Simulation summary

ordered Hf0.5Zr0.5O2 (space group Pc), (F_O + Al_Zr) complex, polar orthorhombic phase, Hf and Zr in alternate (001) planes, charge -1, spin 1/2, on the O site with 1 Hf and 2 Zr at a mean 2.11 Å, about C1 symmetry, nucleus: F with 1 Al at 1.93 Å, 1 Hf at 2.42 Å and 1 Zr at 2.47 Å, part of the defect, 2.47 Å from the atom with the most spin / HSE06 hybrid DFT (remark: in a test radical the isotropic part was over 25% off the all-electron value) / smallest-magnitude principal value of the ¹⁹F hyperfine tensor: 129 MHz / principal fluorine-19 hyperfine coupling of intermediate magnitude: 129 MHz / principal value of A(¹⁹F) with the largest magnitude: 195 MHz / A_FC^core(¹⁹F): -11.1 MHz
m-hafnium oxide, (Ti_Hf + F_O) complex, charge -1, spin 1, on the O site with 3 Hf at a mean 2.08 Å, about C1 symmetry, nucleus: F with 2 Hf at 2.10 to 2.22 Å and 1 Ti at 2.22 Å, part of the defect, 2.22 Å from the atom with the most spin / HSE06 hybrid DFT (remark: in a test radical the isotropic part was over 25% off the all-electron value) / smallest-magnitude principal value of the ¹⁹F hyperfine tensor: -4.71 MHz / principal fluorine-19 hyperfine coupling of intermediate magnitude: -6.69 MHz / principal value of A(¹⁹F) with the largest magnitude: 10.3 MHz / A_FC^core(¹⁹F): -3.64 MHz